First-principles data

With transition-state theory on optB88-vdW//r2SCAN+rVV10, we obtain for MoO2Cl2 adsorbed on a full inhibitor layer of butanethiol (bound by BuSH → C4H9S* + ½ H2; 6.1 per nm²), less one molecule per cell, on bare Co(0001) (1.47 nm² cell) (remark: not checked against measurements; with estimated vibrations) an Arrhenius desorption activation energy of the intact molecule at 400 °C of 1.71 eV, a log10(k_des/s⁻¹) for molecular desorption at 250 °C of 0.7, a log10(k_des/s⁻¹) for molecular desorption at 400 °C of 4.4 and a log10(k_des/s⁻¹) for molecular desorption at 550 °C of 6.7.
With r2SCAN+rVV10, we obtain for Si2Cl6 adsorbed on Mo(110), with half a layer of O in threefold hollows (2×1) (coverage 0.89 per nm², reacted: split into Si2Cl4 (on O) and 2 × Cl (on Mo), 2 Si-Cl bonds opened) (remark: not checked against measurements; other products may be lower) an adsorption energy of the reacted state relative to the gas-phase molecule (negative if exothermic) of -3.41 eV.
With r2SCAN+rVV10, we obtain for the reaction Si-C + H2O → Si-OH + H-C of one molecule with one Si-C bond in SiBCN glass (H atomic fraction 8%, model stoichiometry Si28B24N54C8H10) (after reaction at one Si–C bond (1.93 Å) chosen for its low-lying transition state, where the attacked Si had 3 N and 1 C neighbors and the leaving C had 2 B and 2 Si, at 95°, 112° and 129° to the bond) (remark: the glass is a bond-switching model) a distance between the attacked Si and the leaving C of 3.04 angstrom, a distance between the attacked Si and the O of the molecule of 1.65 angstrom, an O–H distance (O from the molecule, H the transferred atom) of 1.97 angstrom and an internuclear distance r from the migrating H to the leaving-group C of 1.09 angstrom.
With HSE06, we obtain for a Si dangling bond (backed by two Si and one O) near the interface of Hf0.5Zr0.5O2/SiO2 on Si(001) (0.6 Å into the Si from interface 1, the upper (001) face of Si against SiO2) (remark: one site in one model) a net spin magnetic moment in charge state -1 of 0.00 μB, a distance from the Si atom to its nearest bonded neighbor, O, in the -1 charge state of 1.74 angstrom and a Q(Si) from IAO analysis, charge state -1 of 0.17 e.
With r2SCAN+rVV10, we obtain for the reaction Si-N + NH3 → Si-NH2 + H-N of one molecule with one Si-N bond in hydrogenated amorphous silicon carbonitride (SiCN:H) with 21% H (modelled as Si46N32C26H28) (at one 1.81 Å bond picked as typical, with the attacked Si bonded to 3 N and 1 C, and the leaving N to 3 Si at angles of 113° and 121° to the bond) (remark: barely checked against measurements; the glass is a bond-switching model; other bonds change too; this glass's gap and easiest reactions may be those of defects; probably about 0.2 eV too low, to judge by coupled cluster on molecules; the search may have missed a lower form) an energy of the activated complex relative to the free gas and the bare glass of 2.43 eV and a reaction barrier measured from the molecule's most stable state beside the bond of 2.19 eV.
With one-shot HSE06 on r2SCAN+rVV10 orbitals and geometries, we obtain for an m-HfO2 (111) slab in vacuum (P21/c, 5 cation layers) (5 H2O adsorbed on each surface per 49 Å² cell) (remark: not checked against measurements; some molecules are loosely bound and turn easily; sensitive to the arrangement of H) an IE shift vs. bare film (from bulk Ev, avg. of both faces) of -2.01 eV.
With PBEsol (partly with r2SCAN force constants) + T-matrix and Boltzmann transport, we obtain for Mg(B) in cubic BAs (charge state -1, free-carrier scattering neglected, defect concentration 1 × 10²⁰ cm⁻³, T = 300 K, RTA) (remark: the same calculation in r2SCAN missed its lab check on dopants that give free carriers) a phonon frequency at 50% thermal conductivity accumulation of 2.3 THz and a phonon MFP at 50% thermal conductivity accumulation of 270 nm.
With PBEsol, we obtain for Al in Fm-3m (in tension along [221], other stresses relaxed) a true stress in tension at 15% strain of 5.70 GPa and a true stress in tension at 17.5% strain of 4.93 GPa.
With HSE06, we obtain for Os(Ga) in ZnGaInO4 in No. 10 (Ga and Zn ordered in rows, charge +2, spin 1/2, about Cs symmetry, nucleus: O with 1 Os at 1.82 Å, 1 Ga at 2.01 Å and 1 Zn at 2.15 Å, 1.82 Å from the atom with the most spin, mean of 2 alike) a l = 1 component of the spin population in the atom's PAW sphere of 0.077 electrons.
Calculations on wz-AlN:Zn,Sn with 25% Zn and 25% Sn as percentages of all cation sites (0 GPa, Al24Zn12Sn12N48 quasirandom supercell, single configuration) with LDA yield a static dielectric constant perpendicular to c at fixed strain of 10.77 and a static dielectric tensor component ε33 at fixed strain of 12.31.
Calculations on Br in place of one Ru atom 2.3 Å below the stepped Ru(10-15) surface with rev-vdW-DF2 (remark: this method missed its lab check on pure metals; metastable, as the impurity lies over 1 eV lower away from the site) yield a ΔE for host + HBr(g) → host with Br replacing one Ru + ½ H2(g) + Ru(s) of 3.93 eV and an E_seg (vs. equivalent site 3.9 Å deep, negative when this site is preferred) of -0.14 eV.
Calculations on an O atom (bonded to 1 In and 3 Zn at 1.95 to 2.13 Å) in amorphous InGaZnO_x (In/Ga/Zn molar ratio 5/1/6) (quenched structure 1, no defects) with HSE06 on r2SCAN geometries (remark: such values missed their lab check; a learned potential made the glass) yield a ¹⁷O QCC (C_Q) of -3.14 MHz.
Calculations on a coherent, periodic multilayer of rock-salt-type MgO and BeO with layers parallel to (110) (7 and 1 cation planes in turn, stress-free, space group Pm, pseudocubic axes a ≤ b) with PBEsol on r2SCAN+rVV10 geometries (remark: not checked against measurements) yield an a-axis Born effective charge averaged over the O atoms of -1.95 e, an average Born effective charge of O along the b axis of -1.95 e and a ⟨Z*cc⟩ of O of -1.95 e.
Calculations on gaseous FeCp (name: (cyclopentadienyl)iron) with binary-encounter-Bethe (BEB) theory on Hartree-Fock orbitals with an ωB97M-V threshold (remark: not checked against measurements; Hartree-Fock's electronic state may differ from DFT's; a ground state's spin is unsure) yield an electron-impact TICS at 8 eV of 0.405 Å², an electron-impact TICS at 10 eV of 1.32 Å², an electron-impact TICS at 12 eV of 2.45 Å², an electron-impact TICS at 15 eV of 3.86 Å², an electron-impact TICS at 20 eV of 6.59 Å² and an electron-impact TICS at 30 eV of 10.5 Å².
With binary-encounter-Bethe (BEB) theory on Hartree-Fock orbitals with an ωB97M-V threshold, we obtain for gaseous Rh(SiH3)(CO) (name: carbonyl(silyl)rhodium) (remark: not checked against measurements; Hartree-Fock's electronic state may differ from DFT's) a peak electron-impact TICS of 12.9 Å² and a peak position of the electron-impact ionization cross section of 75 eV.
With r2SCAN+rVV10, we obtain for HF/β-Si3N4(0001) with 6.0 nm⁻² Si–H and 6.0 nm⁻² NH (0.67 intact molecules per nm²) (remark: not checked against measurements) an adsorption energy (negative if bound) of -0.52 eV.
Calculations on HF-dosed SiO2 (101) surface (α-cristobalite, initially 4.9 ≡Si-OH per nm², all single silanols) after adsorption of 3.7 HF per nm² (surface unit cell of 1.63 nm²) with r2SCAN+rVV10 (remark: from a provisional projection) yield a mean ICOHP per H-O bond, added H with 1 O neighbors of -9.25 eV and an avg. H-O bond order from ICOBI, added H on 1 O of 0.75.
Calculations on a Ga atom (bonded to 5 O; 3.86 Å from the defect) at interstitial H (charge -1; as H on metal; nearest metals In at 1.7 Å, In at 3.1 Å, In at 3.2 Å, Ga at 3.4 Å and Ga at 3.5 Å) in amorphous InGaZnO_x (In/Ga/Zn molar ratio 2/2/1) with r2SCAN (remark: such values missed their lab check; a learned potential made the glass; usually not the lowest form at this charge; includes a lasting rearrangement of the glass) yield a ⁷¹Ga quadrupole coupling constant (C_Q) of 15.4 MHz and an EFG asymmetry parameter η of 0.41.
Calculations on an isolated Si⁰–Ni⁰ atom pair (lowest electronic state found, relative to the separated-atom limit) with scalar-relativistic r2SCAN (remark: not checked against measurements) yield an interaction energy ΔE_int at 1.1 Å of 30.40 eV, an interaction energy ΔE_int at 1.2 Å of 18.01 eV, an interaction energy ΔE_int at 1.3 Å of 10.27 eV, an interaction energy ΔE_int at 1.4 Å of 5.066 eV, an interaction energy ΔE_int at 1.5 Å of 1.653 eV and an interaction energy ΔE_int at 1.6 Å of -0.532 eV.
Calculations on B2 PdSc (r2SCAN lattice parameters and atomic positions) with LAK + Boltzmann transport with a constant mean free path (remark: the same calculation in r2SCAN missed its lab check) yield a Hall carrier density at 295 K from the absolute value of the average Hall coefficient of 15.6 ×10²² cm⁻³ and a ratio of Hall mobility to mean free path (in nm) at 295 K of 0.510 cm² V⁻¹ s⁻¹.
With PBEsol, we obtain for β-Mo2N (r2SCAN lattice parameters and atomic positions) (remark: the lattice has imaginary phonons at 295 K in one or more functionals) a Fermi velocity averaged over the Fermi surface of 4.31 ×10⁵ m/s.
Calculations on the etch step *OH + *OH → *O + H2O(g) (H2O forming from OH and a neighbouring OH; once the site has reacted with 2 HCl) on SrO termination of the clean tetragonal SrTiO3(001) surface (surface unit cell of 1.21 nm²) with HSE06-D3(BJ)//r2SCAN+rVV10 (remark: not checked against measurements; the initial surface may have a lower form) yield a reaction energy with the separated products as the final state of 1.54 eV.
Calculations on a Mo atom (bonded to 6 F, and to N of the surface) of intact adsorbed MoF6 on distorted cubic TaN(100) without adsorbates (at a coverage of 0.65/nm²) with RPBE ΔSCF on r2SCAN+rVV10 geometries (remark: its lab check passed, but had no case like this; the thin slab distorts; the surface is metastable, as it has a lower form; the slab is probably too thin, so it may be 0.4 eV off; its calibration, in a metal, may not carry over; at best metastable, as a reacted form is lower; less sure for a transition metal in a compound) yield a Mo 3d5/2 binding energy (referenced to the Fermi level, calibrated to one measured line) of 229.95 eV.
With r2SCAN+rVV10//rev-vdW-DF2, we obtain for atomic Cl adsorbed on Al/Ni-terminated NiAl(110) precovered with 7.5 AlCl per nm² (0.94 nm² surface supercell) (remark: the same calculation in rev-vdW-DF2 missed its lab check on clean surfaces; the layer rearranges into a higher form than its reference, and a lower one may exist; an adsorbed state may be short-lived) an adsorption energy E_ads (negative = bound) of -2.23 eV and an adsorption energy relative to that on the clean surface (positive = destabilized) of 1.22 eV.
Calculations on the reaction cyclo[C(CH3)(O)CHCHCHCH]* → (MeCp)* + O* on Rh(111) with RPBE//rev-vdW-DF2 yield an Ea from the adsorbed reactant of 0.56 eV.
With transition-state theory on optB88-vdW//r2SCAN+rVV10 (no better than guessing on published processes), we obtain for the initial uptake of RuO4 after the inhibitor hexafluoroacetylacetone (enol) (100 Pa; a full layer wherever it stays) on uncovered Cu(111) compared with a SiOCH surrogate, methylated amorphous SiO2 carrying 2.8 Si-bound CH3 and 1.4 OH per nm² (10 Pa precursor partial pressure) (remark: r2SCAN+rVV10 missed its lab check on sticking probabilities; first steps on ideal surfaces, not a film's selectivity; one patch of a glass that a learned potential made; the slab may have a lower form; this approach missed its lab check on selectivity; uptake on Cu(111) may be too high; uptake on SiOCH may be too low) a log10[uptake rate on Cu(111) / uptake rate on SiOCH] at 150 °C of 12.0, a log10[uptake rate on Cu(111) / uptake rate on SiOCH] at 250 °C of 10.5 and a log10[uptake rate on Cu(111) / uptake rate on SiOCH] at 350 °C of 9.5.
With B2GP-PLYP-D3(BJ)//ωB97X-D3(BJ), we obtain for gaseous Si(iPr)F2 (name: difluoro(isopropyl)silicon) (remark: not checked against measurements) an ionisation energy (vertical) of 8.54 eV, an IP_ad of 7.37 eV, a vertical electron affinity of 0.94 eV and a vertical detachment energy (VDE) of the anion of 2.14 eV.
With r2SCAN + Boltzmann transport with a constant relaxation time, we obtain for Pt3Nb5O in No. 193 (r2SCAN lattice parameters and atomic positions) (remark: this method missed its lab check on Hall coefficients for a constant mean free path; the mean Hall coefficient's sign depends on the scattering that is assumed; may not be converged; so anisotropic that a polycrystal's value can lie far from the mean) an ordinary Hall coefficient for B ∥ a and ωcτ ≪ 1 at 295 K (RH < 0 for electrons) of -0.674 ×10⁻¹⁰ m³/C, a RH (ordinary, B → 0, B ∥ c, T = 295 K, negative if electron-like) of -0.821 ×10⁻¹⁰ m³/C and an orientation-averaged normal Hall coefficient at 295 K (low field, negative for n-type conduction) of -0.723 ×10⁻¹⁰ m³/C.
Calculations on gaseous WBr4 (name: tungsten tetrabromide) with B2GP-PLYP-D3(BJ)//ωB97X-D3(BJ) (remark: not checked against measurements) yield an ionisation energy (vertical) of 7.71 eV, an IP_ad of 7.59 eV, a vertical electron affinity of 1.64 eV, an adiabatic electron affinity Eea of 2.17 eV and a vertical detachment energy (VDE) of the anion of 2.67 eV.
With ωB97M-V//ωB97X-D3(BJ), we obtain for the gas-phase dissociation SiH2(OH)⁺ → SiH2 + OH⁺ (remark: not checked against measurements) a dissociation energy at 0 K of 9.92 eV.
Calculations on the reaction Et2S2 → C2H5S* + C2H5S* (Et2S2 = diethyl disulfide) on pristine (100) surface of TiN (1.16 nm² surface unit cell) with rev-vdW-DF2//r2SCAN+rVV10 (remark: not checked against measurements) yield a ΔE_rxn (separated reactants → adsorbed products, surface annealed) of -2.58 eV.
Calculations on aqueous [Hg(OH)2(H2O)] (T-shaped, singlet) with ωB97M-V/SMD//B3LYP-D4 with 12 explicit outer waters yield a mean total outer-water charge ⟨Q_IAO⟩ of -0.04 e.